First-principles data

When the oxygen–carbon complex (O_N–C_Si) in β-silicon nitride [P63/m] (charge 0, spin 1/2, on the N site with 3 Si at a mean 1.73 Å, about Cs symmetry, nucleus: N with 1 C at 1.44 Å and 2 Si at 1.77 Å, 1.44 Å from the atom with the most spin) is calculated with PBEsol on HSE06 geometries (remark: the sign means little, as η is near 1), the C_Q(¹⁴N) is -2.67 MHz. We ran HSE06 on the silicon–nitrogen complex (Si_Hf–N_O) in baddeleyite-type hafnium oxide (charge +2, spin 1/2, on the O site with 3 Hf at a mean 2.08 Å, about C1 symmetry, nucleus: N with 1 O at 1.36 Å, 1 Si at 1.82 Å and 1 Hf at 2.22 Å, part of the defect and with the most spin) (remark: the sign means little, as η is near 1) and found that its C_Q(¹⁴N) is -5.15 MHz and its quadrupole asymmetry parameter is 0.97. When the phosphorus–nitrogen complex (P_Si–N_O) in quartz (silica) [P3221] (charge +1, spin 1/2, about C1 symmetry, nucleus: N with 1 P at 1.62 Å and 1 Si at 1.75 Å, part of the defect and with the most spin) is calculated with HSE06 (remark: the sign means little, as η is near 1), the C_Q(¹⁴N) is 5.20 MHz and the quadrupole asymmetry parameter is 0.95. When the vacancy–fluorine complex (v_Ga–F_N) in wurtzite gallium nitride [P63mc] (charge 0, spin 1/2, about C1 symmetry, nucleus: N with 4 Ga at 1.95 to 1.96 Å, 2.98 Å from the atom with the most spin) is calculated with r²SCAN on HSE06 geometries, the C_Q(¹⁴N) is 0.10 MHz and the net unpaired spin inside the atomic Voronoi polyhedron is 0.041 electrons. We ran r²SCAN on HSE06 geometries on boron replacing silicon (B_Si) in Si2N2O (disilicon dinitride oxide) [Cmc21] (charge +1, spin 1, about C1 symmetry, nucleus: N with 1 B at 1.63 Å and 2 Si at 1.82 Å, with the most spin) and found that its C_Q(¹⁴N) is 3.34 MHz and its net unpaired spin inside the atomic Voronoi polyhedron is 0.741 electrons. We ran r²SCAN on HSE06 geometries on magnesium replacing aluminum (Mg_Al) in wurtzite aluminum nitride [P63mc] (charge 0, spin 1/2, about C3v symmetry, nucleus: N with 4 Al at 1.89 to 1.90 Å, 2.9 Å from the atom with the most spin, mean of 3 alike) and found that its C_Q(¹⁴N) is 0.36 MHz and its net unpaired spin inside the atomic Voronoi polyhedron is 0.058 electrons. When the nitrogen–nitrogen complex (N_O–N_O) in sapphire (alumina) (charge -1, spin 1/2, about C1 symmetry, nucleus: N with 4 Al at 1.84 to 1.99 Å, part of the defect, 2.61 Å from the atom with the most spin) is calculated with r²SCAN on HSE06 geometries, the C_Q(¹⁴N) is 2.36 MHz and the net unpaired spin inside the atomic Voronoi polyhedron is 0.269 electrons. When the vacancy–nitrogen complex (v_In–N_O) in InGaZnO4 (IGZO) [P2/m] (Ga and Zn ordered in rows, charge 0, spin 1, on the In site with 6 O at a mean 2.19 Å and the O site with 1 Ga and 3 In at a mean 2.15 Å, about C1 symmetry, nucleus: N with 1 O at 1.23 Å, 1 Zn at 2.13 Å and 2 In at 2.36 to 2.45 Å, part of the defect and with the most spin) is calculated with r²SCAN on HSE06 geometries, the C_Q(¹⁴N) is 1.79 MHz and the net unpaired spin inside the atomic Voronoi polyhedron is 0.847 electrons. We ran r²SCAN on HSE06 geometries on a nitrogen vacancy defect (v_N) in c-boron nitride (charge +2, spin 1/2, about Td symmetry, nucleus: N with 4 B at 1.54 to 1.57 Å, 3.78 Å from the atom with the most spin, mean of 12 alike) and found that its C_Q(¹⁴N) is 0.14 MHz and its net unpaired spin inside the atomic Voronoi polyhedron is 0.002 electrons. When nitrogen replacing oxygen (N_O) in periclase (magnesium oxide) (charge +1, spin 1, about D3d symmetry, nucleus: N with 6 Mg at 2.22 Å, part of the defect and with the most spin) is calculated with r²SCAN on HSE06 geometries, the C_Q(¹⁴N) is -6.78 MHz and the net unpaired spin inside the atomic Voronoi polyhedron is 1.430 electrons. When the nitrogen–copper complex (N_O–Cu_Zn) in wurtzite zinc oxide (charge +2, spin 1, about Cs symmetry, nucleus: N with 1 O at 1.36 Å, 1 Cu at 1.87 Å and 1 Zn at 2.13 Å, part of the defect and with the most spin) is calculated with r²SCAN on HSE06 geometries, the C_Q(¹⁴N) is 4.08 MHz and the net unpaired spin inside the atomic Voronoi polyhedron is 0.993 electrons. When the nitrogen–nitrogen complex (N_i–N_i) in 4H-silicon carbide [P63mc] (4H polytype, charge -1, spin 1/2, about C1 symmetry, nucleus: N with 1 C at 1.38 Å and 3 Si at 1.80 to 2.01 Å, part of the defect and with the most spin) is calculated with r²SCAN on HSE06 geometries (remark: this charge is never the stable one), the C_Q(¹⁴N) is -3.71 MHz and the net unpaired spin inside the atomic Voronoi polyhedron is 0.353 electrons. We ran PBEsol on HSE06 geometries on nitrogen replacing oxygen (N_O) in alpha-quartz germanium dioxide [P3121] (charge 0, spin 1/2, about C1 symmetry, nucleus: N with 2 Ge at 1.82 to 1.83 Å, part of the defect and with the most spin) (remark: the sign means little, as η is near 1) and found that its C_Q(¹⁴N) is 4.00 MHz. We ran r²SCAN on HSE06 geometries on the silicon–nitrogen complex (Si_In–N_O) in c-indium oxide (charge +1, spin 1/2, on the In site with 6 O at a mean 2.19 Å, about C1 symmetry, nucleus: N with 3 In at 2.08 to 2.14 Å, part of the defect and with the most spin) (remark: this charge is never the stable one) and found that its C_Q(¹⁴N) is 4.25 MHz and its net unpaired spin inside the atomic Voronoi polyhedron is 0.898 electrons.